First-principles data

r2SCAN run on AgTiO(PO4) (space group Pna21) finished: mean Ag Bader volume = 22.2 Å³, mean Ti Bader volume = 6.9 Å³, mean P Bader volume = 2.7 Å³, mean O Bader volume = 14.2 Å³
r2SCAN run on orthorhombic CaAg₁₀Zn₂ (space group Fmmm) finished: avg. Bader charge (Ca) = 1.46 e, avg. Bader charge (Ag) = -0.18 e, avg. Bader charge (Zn) = 0.18 e
r²SCAN+rVV10 run on monoclinic CsSn₅Cl₁₁ (space group C2/m) finished: first-neighbor distance r(Sn–Cl) = 2.60 Å, first-neighbor distance r(Cs–Cl) = 3.51 Å
HSE06 run on monoclinic Mn₅VO₈ (space group C2/m) finished: calculated electronic band gap = 2.48 eV
r²SCAN+rVV10 run on orthorhombic C₂H₅Cl₃O (space group Pca2₁) finished: avg. Bader charge (C) = 0.42 e, avg. Bader charge (H) = 0.19 e, avg. Bader charge (O) = -1.20 e, avg. Bader charge (Cl) = -0.19 e
r²SCAN+U run on monoclinic Na₃Ni₂OsO₆ (space group C2/m) finished: occupation n_3d per Ni atom = 8.2, centre of gravity of the occupied Ni 3d states with respect to the top of the valence band = -3.08 eV, occupation n_5d per Os atom = 5.3, centre of gravity of the occupied Os 5d states with respect to the top of the valence band = -4.14 eV, occupation n_2p per O atom = 5.1, centre of gravity of the occupied O 2p states with respect to the top of the valence band = -3.46 eV
r2SCAN run on monoclinic Yb₃Ga₄Ge₆ (space group C2/m) finished: Drude plasma frequency = 1.52 eV, rms Fermi velocity ⟨v_F²⟩^(1/2) = 2.83 ×10⁵ m/s, product of resistivity and mean free path = 66.9 ×10⁻¹⁶ Ω m², ωp,min = 0.81 eV, highest plasma frequency ωp in any direction = 2.06 eV, ρλ product along the best axis = 38.8 ×10⁻¹⁶ Ω m²
r²SCAN+U shifted to the HSE06 gap run on CrTa2O6 (space group C2/m) finished: n at 589 nm along the indicatrix axis 14° from the crystallographic c axis = 2.05, refractive index at 589 nm for light polarized along b = 2.08, real part of the refractive index at 589 nm with the electric field 39° off the a axis = 2.34
r2SCAN run on tetragonal BaAg₆P₂ (space group P4/mmm) finished: resistivity–mean free path product along the worst axis = 26.8 ×10⁻¹⁶ Ω m²
r²SCAN+rVV10 shifted to the HSE06 gap run on monoclinic C₂₈H₃₂CdO₉ (space group C2) finished: optical absorption edge at 1 μm⁻¹ (direct transitions only) = 3.75 eV, calculated onset–gap separation (E_onset − E_gap) = 0.01 eV, optical absorption edge at 10 μm⁻¹ (direct transitions only) = 4.02 eV, direct absorption coefficient at 589 nm = 0.00 per μm, theoretical maximum power conversion efficiency of a 0.5 μm thick solar cell from direct absorption = 0.4 %
r²SCAN+rVV10 run on orthorhombic Rb₂KInSb₂ (space group Ibam) finished: V/N = 40.0 Å³ per atom
HSE06 run on monoclinic NH₄VBP₂O₈(OH) (space group P2₁/c) finished: calculated electronic band gap = 3.43 eV